Within r²SCAN+rVV10, MgSn2Br6 (C2/m) is found to have a mean distance between the bromine site and the 3 closest atoms of 2.911 Å.
Within r²SCAN+D3(BJ), monoclinic MnBr2 (C2/m, No. 12) is found to have a mean distance between the bromine site and the 3 closest atoms of 2.681 Å.
Within HSE06+D3, monoclinic BiSeBr (P21/m, No. 11) is found to have a mean distance between the bromine site and the 3 closest atoms of 3.081 Å.